First-principles data

Formula	Symmetry	Functional	Hole self-trapping energy by the polaron equations [eV]	Depth of the self-trapped hole's level by the polaron equations [eV]	Root-mean-square radius of the self-trapped hole [Å]	Largest move of an atom round the self-trapped hole [Å]	Electron self-trapping energy by the polaron equations [eV]	Depth of the self-trapped electron's level by the polaron equations [eV]
orthorhombic LaScO3	Pnma	DFT (PBEsol)	0.32	1.22	2.3	0.12	0.16	1.04